Formula  Symmetry  Case  Functional  Remark  Result
CdGaSbTe  R3m  (11-20) slab, 8.8-Å-thick slab  r²SCAN  -  electron affinity 3.80 eV
TiTa2Si6  C222  -  r²SCAN  -  volume 14.3 Å³ per atom
CsHSe  -  (100) slab, approximately 10 Å thick, indexed in the ordered unit cell, with Tl on the outermost Cs sites  PBEsol+D3(BJ)  -  calculated smallest direct gap 2.319 eV
Cu2IrBr6  R-3  -  rVV10  -  formation energy -0.54 eV per atom
BaCaSn  Pnma  (001) surface, 9.6 Å film  HSE  -  mean distance to the nearest neighbour 3.283 Å; distance between the film's outermost nuclei 8.379 Å; shortest distance between two atoms 3.166 Å
CaCu4Zn2  -  (101) slab, approximately 8 Å thick, indexed in the ordered unit cell, with Au on the outermost Cu sites  SCAN+rVV10  -  calculated band gap 0.00 eV
CoNiGe  -  (10-10) slab, approximately 11 Å thick, indexed in the ordered unit cell, with Ir on the outermost Co sites  r²SCAN  -  density of states within about 0.2 eV of the Fermi level 0.700 states/eV per atom; spin polarisation near the Fermi level -36.02 %; largest spin moment on one atom 1.373 μB
chalcopyrite CuInTe2  -  Sr_{In}, 1-in-8 replacement  r²SCAN  -  mean distance from the doped site to its 4 nearest neighbours 3.115 Å; change in volume per atom 2.173 %
TaRuCoGa  F-43m  (110) slab, 6.4-Å-thick slab  HISS  doubtful: it includes the strain energy of another functional's geometry  surface energy 2.58 J/m²
YCoSn  Pnma  (100) slab, 7.2-Å-thick slab  r²SCAN  -  work function 4.39 eV
Pd6Ge2S  P-62m  (10-10) surface, 17.9 Å film  GGA-PBEsol  -  work function 4.83 eV
wurtzite-derived Mg2PN3  -  Fe_{P}, 1-in-6 replacement  rev-vdW-DF2+U  -  net spin moment of the cell 3 μB; largest spin moment on one atom 2.626 μB